Simulation summary

| formula | symmetry | case | theory | result |
|---|---|---|---|---|
| Pt3Pd7 | P-1 | Au substituting for Pd (site 1 of 4), 1 in 21 | r2SCAN | lattice parameter along the a axis 3.930 angstrom; b 5.534 angstrom; lattice parameter c 7.335 angstrom; avg. dopant–NN distance (12 neighbors) 2.791 angstrom; change in average atomic volume 0.572 % |
| CaTcF6 | Fm-3m, #225 | - | r2SCAN | lattice parameter along the a axis 8.347 angstrom; mass density 2.878 g/cc; mean distance to the closest neighbouring atom 1.971 angstrom; minimum interatomic distance 1.932 angstrom |